First-principles data

compound, theory, remark, result
"amorphous SiN (atomic ratio Si:N = 52:48, ρ = 2.558 g/cm³)", r2SCAN, a learned potential made the glass, total dielectric constant (electronic + ionic) 9.36
amorphous Ge28Sb24Se28Te20, r2SCAN, a learned potential made the glass, total dielectric constant (electronic + ionic) 27.8
amorphous Si43Te57 oxide, r2SCAN, a learned potential made the glass, total dielectric constant (electronic + ionic) 15.3
amorphous SiAlYOx (Si:Al:Y = 60:23:17), r2SCAN with HSE06's shift, a learned potential made the glass, calculated optical band gap E_g from the Tauc plot 6.75 eV; refractive index (633 nm) 1.599
amorphous La47Ti29Al14Si10 oxide, r2SCAN+rVV10, a learned potential made the glass, ρ 5.019 g cm⁻³; Young's modulus 92.7 GPa; mean cation coordination number 6.07; average bond distance 2.240 Å; ΔE_f -3.53 eV per atom
amorphous ZrHfAlOx (Zr:Hf:Al = 63:30:7), r2SCAN+rVV10, a learned potential made the glass, ρ 6.546 g cm⁻³; Young's modulus 130 GPa; mean cation coordination number 6.33; average bond distance 2.113 Å; ΔE_f -3.64 eV per atom
"amorphous B-Si-Zr-O-N (cation ratio B:Si:Zr = 44:42:14, N/(N+O) = 0.47)", r2SCAN+rVV10, a learned potential made the glass, ρ 2.886 g cm⁻³; Young's modulus 108 GPa; mean cation coordination number 3.79; average bond distance 1.695 Å; ΔE_f -1.95 eV per atom
"amorphous SiBC (atomic ratio Si:B:C = 36:58:6, ρ = 2.074 g/cm³)", r2SCAN+rVV10, a learned potential made the glass, Young's modulus 143 GPa; mean coordination number 4.75; average bond distance 1.965 Å; ΔE_f 0.375 eV per atom; pressure -6.2 GPa
amorphous Si–Se (12 at.% Si and 88 at.% Se), r2SCAN with HSE06's shift, "a learned potential made the glass; this method failed a lab check: Tauc gap, between like materials", calculated optical band gap E_g from the Tauc plot 1.47 eV
amorphous yttrium scandium oxide (Sc/(Y+Sc) = 0.43), r2SCAN, a learned potential made the glass, total dielectric constant (electronic + ionic) 19.2
amorphous AlZrHfLaOx (Al:Zr:Hf:La = 65:23:6:6), r2SCAN with HSE06's shift, a learned potential made the glass, calculated optical band gap E_g from the Tauc plot 5.57 eV; refractive index (633 nm) 1.864
amorphous Si-O-N (N/(N+O) = 0.76), r2SCAN, a learned potential made the glass, total dielectric constant (electronic + ionic) 7.39
"amorphous Ge–As–Te–Se (41 at.% Ge, 26 at.% As, 13 at.% Te and 20 at.% Se)", r2SCAN with HSE06's shift, a learned potential made the glass, refractive index (1550 nm) 4.111
amorphous CoTiB (atomic ratio Co:Ti:B = 70:10:20), r2SCAN, a learned potential made the glass, ρ 7.833 g cm⁻³; mean coordination number 12.1; average bond distance 2.438 Å; ΔE_f -0.0634 eV per atom
amorphous TaTiSrOx (Ta:Ti:Sr = 55:32:13), r2SCAN, a learned potential made the glass, total dielectric constant (electronic + ionic) 19.2
"amorphous SiC (atomic ratio Si:C = 66:34, ρ = 2.208 g/cm³)", r2SCAN+rVV10, a learned potential made the glass, Young's modulus 130 GPa; average bond distance 2.077 Å; ΔE_f 0.332 eV per atom; pressure -6.2 GPa
"amorphous Si-Zr-O-N (cation ratio Si:Zr = 93:7, N/(N+O) = 0.82)", r2SCAN+rVV10, a learned potential made the glass, ρ 3.194 g cm⁻³; Young's modulus 218 GPa; mean cation coordination number 4.13; average bond distance 1.772 Å; ΔE_f -1.39 eV per atom
amorphous Al61Hf33Ti6 oxide, r2SCAN+rVV10, a learned potential made the glass, ρ 5.724 g cm⁻³; Young's modulus 154 GPa; mean cation coordination number 5.24; average bond distance 1.939 Å; ΔE_f -3.40 eV per atom
amorphous AlZrLuOx (Al:Zr:Lu = 60:29:11), r2SCAN with HSE06's shift, a learned potential made the glass, calculated optical band gap E_g from the Tauc plot 5.41 eV; refractive index (633 nm) 1.875
amorphous Hf46Al24La24Ti6 oxide, r2SCAN with HSE06's shift, a learned potential made the glass, calculated optical band gap E_g from the Tauc plot 4.64 eV; refractive index (633 nm) 2.023
amorphous Sb35Ge26Se39, r2SCAN with HSE06's shift, "a learned potential made the glass; this method failed a lab check: Tauc gap, between like materials", calculated optical band gap E_g from the Tauc plot 0.711 eV
"amorphous tantalum hafnium aluminum oxide (Hf/(Ta+Hf+Al) = 0.1, Al/(Ta+Hf+Al) = 0.07)", r2SCAN+rVV10, a learned potential made the glass, ρ 7.458 g cm⁻³; Young's modulus 97.6 GPa; mean cation coordination number 5.62; average bond distance 1.970 Å; ΔE_f -3.10 eV per atom
"amorphous Ge–Sb–Te–S (10 at.% Ge, 28 at.% Sb, 37 at.% Te and 25 at.% S)", r2SCAN+rVV10, a learned potential made the glass, ρ 5.034 g cm⁻³; Young's modulus 21.0 GPa; mean coordination number 2.58; average bond distance 2.655 Å; ΔE_f -0.0843 eV per atom
amorphous HfTaSiOx (Hf:Ta:Si = 55:27:18), r2SCAN with HSE06's shift, a learned potential made the glass, calculated optical band gap E_g from the Tauc plot 5.21 eV; refractive index (633 nm) 1.972